ordered Al0.75In0.25Sb (Pm-3m, cubic) by RPBE (remark: doubtful: it includes the strain energy of another functional's geometry) => ΔE_mix vs. Fm-3m InSb and Fm-3m AlSb 33.15 meV atom⁻¹